crystal  space group  theory  atomic volume [Å3/atom]
SbCl2F  Pnma, No. 62  HSE06+D3  24